Computed values

compound, system, method, remark, result
non-crystalline Ga-Zn oxide of metal composition Ga:Zn = 5:1, "O atom (bonded to 3 Ga; 3.99 Å from the defect) (the higher in coupling of 2 such) at interstitial H (charge +1; as a hydroxyl; nearest metals Ga at 2.3 Å, Ga at 2.4 Å, Ga at 2.5 Å, Ga at 2.6 Å and Ga at 3.4 Å)", r2SCAN meta-GGA, such values missed their lab check; a learned potential made the glass; includes a lasting rearrangement of the glass, electric quadrupole coupling constant C_Q of the O-17 nucleus 5.65 MHz; quadrupolar asymmetry 0.22
amorphous In-Ga-Zn-O (In:Ga:Zn = 1:4:1), "O atom (bonded to 1 In, 1 Ga and 2 Zn; 2.58 Å from the defect) at interstitial H (charge -1; as H on metal; nearest metals Ga at 1.7 Å, Zn at 1.9 Å, Zn at 2.6 Å, Ga at 3.1 Å and Ga at 3.3 Å)", LAK on r2SCAN geometries, "such values missed their lab check; a learned potential made the glass; usually not the lowest form at this charge; the sign means little, as η is near 1", electric quadrupole coupling constant C_Q of the O-17 nucleus -3.00 MHz
amorphous In-Ga-Zn-O (In:Ga:Zn = 2:1:3), "O atom (bonded to 1 Ga and 3 Zn; 3.59 Å from the defect) at an O vacancy (charge +2; the missing O was bonded to 3 In and 1 Zn; nearest metals In at 2.1 Å, In at 2.4 Å, In at 2.7 Å, Zn at 2.8 Å and Zn at 3.4 Å)", r2SCAN meta-GGA, such values missed their lab check; a learned potential made the glass; includes a lasting rearrangement of the glass, electric quadrupole coupling constant C_Q of the O-17 nucleus -2.64 MHz; quadrupolar asymmetry 0.59
amorphous In2O3, "O atom (bonded to 4 In; 3.12 Å from the defect) at an O vacancy holding one H (charge +1; as H on metal; the missing O was bonded to 4 In; nearest metals In at 2.0 Å, In at 2.3 Å, In at 2.4 Å, In at 2.8 Å and In at 4.0 Å)", LAK on r2SCAN geometries, such values missed their lab check; a learned potential made the glass, electric quadrupole coupling constant C_Q of the O-17 nucleus 3.01 MHz
amorphous In-Ga-Zn-O (In:Ga:Zn = 2:3:1), "O atom (bonded to 2 Ga and 1 Zn; 3.13 Å from the defect) at interstitial H (charge -1; as a hydroxyl; nearest metals Ga at 2.4 Å, Zn at 2.6 Å, In at 2.8 Å, Ga at 3.0 Å and Ga at 3.1 Å)", r2SCAN meta-GGA, "such values missed their lab check; a learned potential made the glass; metals trap two of the electrons, and in HSE06 such forms are almost never as stable as charge +1; includes a lasting rearrangement of the glass", electric quadrupole coupling constant C_Q of the O-17 nucleus 4.96 MHz; quadrupolar asymmetry 0.61
non-crystalline In-Zn oxide of metal composition In:Zn = 1:3, "O atom (bonded to 4 Zn; 2.77 Å from the defect) at an O vacancy holding one H (charge -1; as H on metal; the missing O was bonded to 1 In and 3 Zn; nearest metals Zn at 1.3 Å, In at 2.0 Å, Zn at 2.1 Å, Zn at 2.3 Å and Zn at 3.1 Å)", r2SCAN meta-GGA, "such values missed their lab check; a learned potential made the glass; it may ionize in a larger cell; metals trap two of the electrons, and in HSE06 such forms are almost never as stable as charge +1", electric quadrupole coupling constant C_Q of the O-17 nucleus -2.23 MHz; quadrupolar asymmetry 0.89
amorphous In-Ga oxide (In:Ga = 2:1), "O atom (bonded to 1 In and 2 Ga; to 2 In and 2 Ga without the defect; 2.74 Å from the defect) at interstitial H (charge -1; as H on metal; nearest metals In at 1.8 Å, In at 2.0 Å, Ga at 2.4 Å, Ga at 3.3 Å and Ga at 3.6 Å)", r2SCAN meta-GGA, such values missed their lab check; a learned potential made the glass; usually not the lowest form at this charge, electric quadrupole coupling constant C_Q of the O-17 nucleus 5.35 MHz; quadrupolar asymmetry 0.46
non-crystalline In-Zn oxide of metal composition In:Zn = 1:2, "O atom (bonded to 1 In and 2 Zn at 1.98 to 2.07 Å), melt-quench model no. 4, without defects", r2SCAN with semicore states, such values missed their lab check; a learned potential made the glass, electric quadrupole coupling constant C_Q of the O-17 nucleus 3.54 MHz
non-crystalline Ga-Zn oxide of metal composition Ga:Zn = 2:1, "O atom (bonded to 2 Ga and 1 Zn; 2.43 Å from the defect) at an O vacancy with one H 2.0 Å away (charge -1; as H on metal; the missing O was bonded to 2 Ga and 2 Zn; the metals nearest to the vacant site are Ga at 1.5 Å, Zn at 1.6 Å, Ga at 2.0 Å, Zn at 2.7 Å and Zn at 2.8 Å)", HSE06 on r2SCAN geometries, such values missed their lab check; a learned potential made the glass; metals trap two of the electrons, electric quadrupole coupling constant C_Q of the O-17 nucleus -2.85 MHz
amorphous Ga2O3, "O atom (bonded to 3 Ga; 2.83 Å from the defect) at an O vacancy (charge 0; the missing O was bonded to 3 Ga; nearest metals Ga at 1.4 Å, Ga at 1.6 Å, Ga at 2.3 Å, Ga at 3.1 Å and Ga at 3.6 Å)", HSE06 on r2SCAN geometries, such values missed their lab check; a learned potential made the glass, electric quadrupole coupling constant C_Q of the O-17 nucleus 6.60 MHz
amorphous In-Ga-Zn oxide (In:Ga:Zn = 3:1:1), "O atom (bonded to 4 In; 3.71 Å from the defect) at an O vacancy (charge +2; the missing O was bonded to 2 In and 1 Ga; nearest metals Ga at 2.1 Å, In at 2.2 Å, In at 2.3 Å, In at 3.2 Å and Zn at 3.3 Å)", r2SCAN meta-GGA, such values missed their lab check; a learned potential made the glass; includes a lasting rearrangement of the glass, electric quadrupole coupling constant C_Q of the O-17 nucleus 3.03 MHz; quadrupolar asymmetry 0.58
non-crystalline In-Ga oxide of metal composition In:Ga = 1:2, "O atom (bonded to 1 In and 2 Ga; 3.22 Å from the defect) at an O vacancy (charge 0; the missing O was bonded to 1 In and 2 Ga; nearest metals Ga at 1.7 Å, In at 1.8 Å, Ga at 2.4 Å, Ga at 3.4 Å and Ga at 3.4 Å)", HSE06 on r2SCAN geometries, such values missed their lab check; a learned potential made the glass; it may ionize in a larger cell, electric quadrupole coupling constant C_Q of the O-17 nucleus 4.98 MHz